Calculated properties

At the a search for surface states (r2SCAN+rVV10) level, Ag2CdGeTe3Se in No. 8 (remark: may differ on a face or cut of like energy; a learned potential puts a cut that couldn't be used 0.07 J/m² lower; a narrow gap among heavy atoms, without spin-orbit coupling) shows a calculated extent of unoccupied surface states into the band gap of 0.00 eV, a calculated extent of occupied surface states into the band gap of 0.00 eV and a calculated energy range of the band gap covered by surface states of 0.00 eV.
At the a search for surface states (r2SCAN) level, wurtzite GaAs in P63mc (remark: may differ on a face or cut of like energy) shows a calculated extent of unoccupied surface states into the band gap of 0.00 eV, a calculated extent of occupied surface states into the band gap of 0.00 eV and a calculated energy range of the band gap covered by surface states of 0.00 eV.
According to a search for surface states (r2SCAN), MgAlBO4 in Pnma (remark: may differ on a face or cut of like energy) has a calculated extent of unoccupied surface states into the band gap of 2.30 eV, a calculated extent of occupied surface states into the band gap of 0.48 eV and a calculated energy range of the band gap covered by surface states of 2.78 eV.
According to a search for surface states (r2SCAN), InAl2As3 in Cc (remark: may differ on a face or cut of like energy) has a calculated extent of unoccupied surface states into the band gap of 0.27 eV, a calculated extent of occupied surface states into the band gap of 0.01 eV and a calculated energy range of the band gap covered by surface states of 0.28 eV.
At the a search for surface states (r2SCAN+rVV10) level, CdAu2GeTe2Se2 in No. 5 (remark: may differ on a face or cut of like energy) shows a calculated extent of unoccupied surface states into the band gap of 0.00 eV, a calculated extent of occupied surface states into the band gap of 0.10 eV and a calculated energy range of the band gap covered by surface states of 0.10 eV.
At the a search for surface states (r2SCAN+rVV10) level, CuGa3As2Se2 in P-4m2 shows a calculated extent of unoccupied surface states into the band gap of 0.00 eV, a calculated extent of occupied surface states into the band gap of 0.00 eV and a calculated energy range of the band gap covered by surface states of 0.00 eV.
According to a search for surface states (r2SCAN), chalcopyrite CuBSe2 has a calculated extent of unoccupied surface states into the band gap of 0.57 eV, a calculated extent of occupied surface states into the band gap of 0.00 eV and a calculated energy range of the band gap covered by surface states of 0.57 eV.
According to a search for surface states (r2SCAN), rhombohedral Al4C3 in No. 166 has a calculated extent of unoccupied surface states into the band gap of 0.07 eV, a calculated extent of occupied surface states into the band gap of 0.02 eV and a calculated energy range of the band gap covered by surface states of 0.09 eV.
According to a search for surface states (r2SCAN), NdLuO3 in No. 62 (remark: may differ on a face or cut of like energy; 4f levels left out) has a calculated extent of unoccupied surface states into the band gap of 1.48 eV, a calculated extent of occupied surface states into the band gap of 0.15 eV and a calculated energy range of the band gap covered by surface states of 1.63 eV.
At the a search for surface states (r2SCAN) level, Cu2ZnGeTe2S2 in No. 5 (remark: a narrow gap among heavy atoms, without spin-orbit coupling) shows a calculated extent of unoccupied surface states into the band gap of 0.00 eV, a calculated extent of occupied surface states into the band gap of 0.00 eV and a calculated energy range of the band gap covered by surface states of 0.00 eV.
At the a search for surface states (r2SCAN) level, SrGe2O5 in Cmce shows a calculated extent of unoccupied surface states into the band gap of 0.00 eV, a calculated extent of occupied surface states into the band gap of 0.00 eV and a calculated energy range of the band gap covered by surface states of 0.00 eV.
According to a search for surface states (r2SCAN), ZrOSe in No. 198 (remark: may differ on a face or cut of like energy) has a calculated extent of unoccupied surface states into the band gap of 0.03 eV, a calculated extent of occupied surface states into the band gap of 0.03 eV and a calculated energy range of the band gap covered by surface states of 0.06 eV.